Calculated properties

[MS-B86bl] HfTi2Te4Se2 (C2/c) (remark: doubtful: it includes the strain energy of another functional's geometry): formation energy referenced to the P-31c phases of HfTi2Se6 and HfTi2Te6 = 5.041 meV per atom